Calculated properties

formula; space group; case; functional; remark; result
LiGaS2; P-3m1; +1.5% biaxial strain in the (0001) plane; GGA-PBEsol; without LO-TO splitting; maximum zone-center phonon frequency (no LO-TO splitting) 366 1/cm
IrAg; P-6m2; -; SCAN; -; volume 15.2 Å³/atom
Ac2ZnSn; Fm-3m; (001) plane strained biaxially by -1%; LDA; -; "electronic DOS in a window of about ±0.2 eV centered on the Fermi energy 0.864 states/eV per atom; avg. Fermi velocity vF 3.639 10⁵ m/s; elastic strain energy 0.777 meV atom⁻¹; average in-plane stress (σxx + σyy)/2 (tensile > 0) -0.398 GPa"
Pr2NiTiO6; Fm-3m; at a pressure of 8 GPa; GGA-PBEsol; -; net magnetic moment μ 0.44 Bohr magnetons per atom